DFT results

AlCr(BO<sub>3</sub>)<sub>2</sub> [R-3, #148] (temperature: 300, grain: 20) was studied in r2SCAN (remark: without scattering by spins), where its highest principal lattice thermal conductivity (LTC) at room temperature from an r2SCAN phonon BTE calculation equals 42.71 W m-1 K-1, its average lattice thermal conductivity κ<sub>L</sub> at room temperature without isotope scattering (Boltzmann transport equation, r2SCAN) equals 41.44 W m-1 K-1, its κ<sub>ph</sub>,a (300 K, r2SCAN BTE) equals 42.71 W m-1 K-1, its r2SCAN lattice thermal conductivity κ<sub>L</sub> in the b direction at room temperature from the phonon Boltzmann equation equals 42.71 W m-1 K-1 and its c-axis phonon thermal conductivity κ<sub>ph</sub> at room temperature (Boltzmann transport equation, r²SCAN meta-GGA) equals 36.72 W m-1 K-1.

SnMoO<sub>2</sub>S<sub>2</sub> [P3m1, #156] (temperature: 300) was studied in r2SCAN+rVV10, where its highest principal lattice thermal conductivity (LTC) at room temperature from an r2SCAN phonon BTE calculation equals 68.10 W m-1 K-1, its average lattice thermal conductivity κ<sub>L</sub> at room temperature without isotope scattering (Boltzmann transport equation, r2SCAN) equals 52.10 W m-1 K-1, its 4-phonon to total scattering rate ratio for heat-carrying modes (phonon BTE, r2SCAN, 300 K) equals 4.0 %, its thermal-conductivity-weighted median phonon mean free path at room temperature from r2SCAN BTE calculations equals 113.6 nm, its κ<sub>ph</sub>,a (300 K, r2SCAN BTE) equals 68.10 W m-1 K-1 and its r2SCAN lattice thermal conductivity κ<sub>L</sub> in the b direction at room temperature from the phonon Boltzmann equation equals 68.10 W m-1 K-1.

PtTiO4 [Pnma] (temperature: 300) was studied in r2SCAN, where its highest principal lattice thermal conductivity (LTC) at room temperature from an r2SCAN phonon BTE calculation equals 21.60 W m-1 K-1, its average lattice thermal conductivity κ<sub>L</sub> at room temperature without isotope scattering (Boltzmann transport equation, r2SCAN) equals 10.20 W m-1 K-1, its 4-phonon to total scattering rate ratio for heat-carrying modes (phonon BTE, r2SCAN, 300 K) equals 12.0 %, its thermal-conductivity-weighted median phonon mean free path at room temperature from r2SCAN BTE calculations equals 47.1 nm, its κ<sub>ph</sub>,a (300 K, r2SCAN BTE) equals 7.12 W m-1 K-1 and its r2SCAN lattice thermal conductivity κ<sub>L</sub> in the b direction at room temperature from the phonon Boltzmann equation equals 21.60 W m-1 K-1.

ZrSnO4 [Cmmm] (temperature: 300) was studied in r2SCAN, where its highest principal lattice thermal conductivity (LTC) at room temperature from an r2SCAN phonon BTE calculation equals 39.35 W m-1 K-1, its average lattice thermal conductivity κ<sub>L</sub> at room temperature without isotope scattering (Boltzmann transport equation, r2SCAN) equals 30.32 W m-1 K-1, its 4-phonon to total scattering rate ratio for heat-carrying modes (phonon BTE, r2SCAN, 300 K) equals 4.0 %, its thermal-conductivity-weighted median phonon mean free path at room temperature from r2SCAN BTE calculations equals 63.7 nm, its κ<sub>ph</sub>,a (300 K, r2SCAN BTE) equals 25.37 W m-1 K-1 and its r2SCAN lattice thermal conductivity κ<sub>L</sub> in the b direction at room temperature from the phonon Boltzmann equation equals 23.68 W m-1 K-1.

BeGeN2 [I-42d] (temperature: 300) was studied in r2SCAN, where its highest principal lattice thermal conductivity (LTC) at room temperature from an r2SCAN phonon BTE calculation equals 88.35 W m-1 K-1, its average lattice thermal conductivity κ<sub>L</sub> at room temperature without isotope scattering (Boltzmann transport equation, r2SCAN) equals 95.45 W m-1 K-1, its 4-phonon to total scattering rate ratio for heat-carrying modes (phonon BTE, r2SCAN, 300 K) equals 1.2 %, its thermal-conductivity-weighted median phonon mean free path at room temperature from r2SCAN BTE calculations equals 257.3 nm, its κ<sub>ph</sub>,a (300 K, r2SCAN BTE) equals 74.29 W m-1 K-1 and its r2SCAN lattice thermal conductivity κ<sub>L</sub> in the b direction at room temperature from the phonon Boltzmann equation equals 74.29 W m-1 K-1.

Within r2SCAN, Cs<sub>2</sub>Pb<sub>2</sub>O<sub>3</sub> [I2<sub>1</sub>3, #199] (temperature: 300) is found to have a highest principal lattice thermal conductivity (LTC) at room temperature from an r2SCAN phonon BTE calculation of 0.83 W m-1 K-1, an average lattice thermal conductivity κ<sub>L</sub> at room temperature without isotope scattering (Boltzmann transport equation, r2SCAN) of 0.83 W m-1 K-1, a 4-phonon to total scattering rate ratio for heat-carrying modes (phonon BTE, r2SCAN, 300 K) of 15.2 %, a thermal-conductivity-weighted median phonon mean free path at room temperature from r2SCAN BTE calculations of 23.1 nm, a κ<sub>ph</sub>,a (300 K, r2SCAN BTE) of 0.83 W m-1 K-1 and a r2SCAN lattice thermal conductivity κ<sub>L</sub> in the b direction at room temperature from the phonon Boltzmann equation of 0.83 W m-1 K-1.

Within r2SCAN+rVV10, WMoTe<sub>4</sub> [Cm, #8] (temperature: 300) is found to have a highest principal lattice thermal conductivity (LTC) at room temperature from an r2SCAN phonon BTE calculation of 17.85 W m-1 K-1, an average lattice thermal conductivity κ<sub>L</sub> at room temperature without isotope scattering (Boltzmann transport equation, r2SCAN) of 11.94 W m-1 K-1, a 4-phonon to total scattering rate ratio for heat-carrying modes (phonon BTE, r2SCAN, 300 K) of 2.9 %, a thermal-conductivity-weighted median phonon mean free path at room temperature from r2SCAN BTE calculations of 180.0 nm, a κ<sub>ph</sub>,a (300 K, r2SCAN BTE) of 17.85 W m-1 K-1 and a r2SCAN lattice thermal conductivity κ<sub>L</sub> in the b direction at room temperature from the phonon Boltzmann equation of 15.24 W m-1 K-1.

GaAl<sub>4</sub>As<sub>5</sub> [P3m1, #156] (temperature: 300) was studied in r2SCAN+rVV10, where its highest principal lattice thermal conductivity (LTC) at room temperature from an r2SCAN phonon BTE calculation equals 53.97 W m-1 K-1, its average lattice thermal conductivity κ<sub>L</sub> at room temperature without isotope scattering (Boltzmann transport equation, r2SCAN) equals 46.19 W m-1 K-1, its 4-phonon to total scattering rate ratio for heat-carrying modes (phonon BTE, r2SCAN, 300 K) equals 12.1 %, its thermal-conductivity-weighted median phonon mean free path at room temperature from r2SCAN BTE calculations equals 193.2 nm, its κ<sub>ph</sub>,a (300 K, r2SCAN BTE) equals 53.97 W m-1 K-1 and its r2SCAN lattice thermal conductivity κ<sub>L</sub> in the b direction at room temperature from the phonon Boltzmann equation equals 53.97 W m-1 K-1.

Within r2SCAN, CdSb<sub>2</sub>O<sub>4</sub> [P4<sub>2</sub>/mbc, #135] (temperature: 300) is found to have a highest principal lattice thermal conductivity (LTC) at room temperature from an r2SCAN phonon BTE calculation of 2.65 W m-1 K-1, an average lattice thermal conductivity κ<sub>L</sub> at room temperature without isotope scattering (Boltzmann transport equation, r2SCAN) of 2.04 W m-1 K-1, a 4-phonon to total scattering rate ratio for heat-carrying modes (phonon BTE, r2SCAN, 300 K) of 25.9 %, a thermal-conductivity-weighted median phonon mean free path at room temperature from r2SCAN BTE calculations of 9.6 nm, a κ<sub>ph</sub>,a (300 K, r2SCAN BTE) of 1.71 W m-1 K-1 and a r2SCAN lattice thermal conductivity κ<sub>L</sub> in the b direction at room temperature from the phonon Boltzmann equation of 1.71 W m-1 K-1.

Rb2CdZn4As4 [Cmcm] (temperature: 300) was studied in r2SCAN, where its highest principal lattice thermal conductivity (LTC) at room temperature from an r2SCAN phonon BTE calculation equals 1.47 W m-1 K-1, its average lattice thermal conductivity κ<sub>L</sub> at room temperature without isotope scattering (Boltzmann transport equation, r2SCAN) equals 1.31 W m-1 K-1, its 4-phonon to total scattering rate ratio for heat-carrying modes (phonon BTE, r2SCAN, 300 K) equals 7.4 %, its thermal-conductivity-weighted median phonon mean free path at room temperature from r2SCAN BTE calculations equals 26.2 nm, its κ<sub>ph</sub>,a (300 K, r2SCAN BTE) equals 1.39 W m-1 K-1 and its r2SCAN lattice thermal conductivity κ<sub>L</sub> in the b direction at room temperature from the phonon Boltzmann equation equals 1.05 W m-1 K-1.

Within r2SCAN+rVV10, CsGaSnTe<sub>4</sub> [P4/n, #85] (temperature: 300) is found to have a highest principal lattice thermal conductivity (LTC) at room temperature from an r2SCAN phonon BTE calculation of 1.09 W m-1 K-1, an average lattice thermal conductivity κ<sub>L</sub> at room temperature without isotope scattering (Boltzmann transport equation, r2SCAN) of 0.64 W m-1 K-1, a 4-phonon to total scattering rate ratio for heat-carrying modes (phonon BTE, r2SCAN, 300 K) of 16.9 %, a thermal-conductivity-weighted median phonon mean free path at room temperature from r2SCAN BTE calculations of 5.0 nm, a κ<sub>ph</sub>,a (300 K, r2SCAN BTE) of 0.40 W m-1 K-1 and a r2SCAN lattice thermal conductivity κ<sub>L</sub> in the b direction at room temperature from the phonon Boltzmann equation of 0.40 W m-1 K-1.

Be<sub>2</sub>Ge<sub>3</sub>O<sub>8</sub> [C2/m, #12] was studied in r2SCAN, where its highest principal lattice thermal conductivity (LTC) at room temperature from an r2SCAN phonon BTE calculation equals 53.90 W m-1 K-1.

Within r2SCAN, TiPdPb [F-43m, #216] (temperature: 300) is found to have a highest principal lattice thermal conductivity (LTC) at room temperature from an r2SCAN phonon BTE calculation of 9.08 W m-1 K-1, an average lattice thermal conductivity κ<sub>L</sub> at room temperature without isotope scattering (Boltzmann transport equation, r2SCAN) of 9.24 W m-1 K-1, a 4-phonon to total scattering rate ratio for heat-carrying modes (phonon BTE, r2SCAN, 300 K) of 10.0 %, a thermal-conductivity-weighted median phonon mean free path at room temperature from r2SCAN BTE calculations of 131.6 nm, a κ<sub>ph</sub>,a (300 K, r2SCAN BTE) of 9.08 W m-1 K-1 and a r2SCAN lattice thermal conductivity κ<sub>L</sub> in the b direction at room temperature from the phonon Boltzmann equation of 9.08 W m-1 K-1.

BeSnP2 [I-42d] (temperature: 300) was studied in r2SCAN, where its highest principal lattice thermal conductivity (LTC) at room temperature from an r2SCAN phonon BTE calculation equals 36.93 W m-1 K-1, its average lattice thermal conductivity κ<sub>L</sub> at room temperature without isotope scattering (Boltzmann transport equation, r2SCAN) equals 42.21 W m-1 K-1, its 4-phonon to total scattering rate ratio for heat-carrying modes (phonon BTE, r2SCAN, 300 K) equals 6.6 %, its thermal-conductivity-weighted median phonon mean free path at room temperature from r2SCAN BTE calculations equals 435.7 nm, its κ<sub>ph</sub>,a (300 K, r2SCAN BTE) equals 36.93 W m-1 K-1 and its r2SCAN lattice thermal conductivity κ<sub>L</sub> in the b direction at room temperature from the phonon Boltzmann equation equals 36.93 W m-1 K-1.

2H-LiNbSe<sub>2</sub> (temperature: 300) was studied in r2SCAN, where its highest principal lattice thermal conductivity (LTC) at room temperature from an r2SCAN phonon BTE calculation equals 12.20 W m-1 K-1, its average lattice thermal conductivity κ<sub>L</sub> at room temperature without isotope scattering (Boltzmann transport equation, r2SCAN) equals 9.43 W m-1 K-1, its 4-phonon to total scattering rate ratio for heat-carrying modes (phonon BTE, r2SCAN, 300 K) equals 8.1 %, its thermal-conductivity-weighted median phonon mean free path at room temperature from r2SCAN BTE calculations equals 27.1 nm, its κ<sub>ph</sub>,a (300 K, r2SCAN BTE) equals 12.20 W m-1 K-1 and its r2SCAN lattice thermal conductivity κ<sub>L</sub> in the b direction at room temperature from the phonon Boltzmann equation equals 12.20 W m-1 K-1.

Within r2SCAN, zircon-type ZrSiO<sub>4</sub> (temperature: 300) is found to have a highest principal lattice thermal conductivity (LTC) at room temperature from an r2SCAN phonon BTE calculation of 24.15 W m-1 K-1, an average lattice thermal conductivity κ<sub>L</sub> at room temperature without isotope scattering (Boltzmann transport equation, r2SCAN) of 21.94 W m-1 K-1, a 4-phonon to total scattering rate ratio for heat-carrying modes (phonon BTE, r2SCAN, 300 K) of 3.6 %, a thermal-conductivity-weighted median phonon mean free path at room temperature from r2SCAN BTE calculations of 55.0 nm, a κ<sub>ph</sub>,a (300 K, r2SCAN BTE) of 20.20 W m-1 K-1 and a r2SCAN lattice thermal conductivity κ<sub>L</sub> in the b direction at room temperature from the phonon Boltzmann equation of 20.20 W m-1 K-1. In the lab, it shows a thermal conductivity of 0.0401 W/(cm K) (zircon, single crystal, in the basal plane, 318.7 K, natural crystal with some impurity).